crystal & symmetry & system & functional & hole mass (harmonic mean over directions) [m_e] & energy relative to the unstrained cell [meV/atom] & mean in-plane stress, positive in tension [GPa] \\
\hline
Y2TaNbO8 & C2 & -1% biaxial strain in the (001) plane & PBEsol & 1.775 & 2.072 & -2.525 \\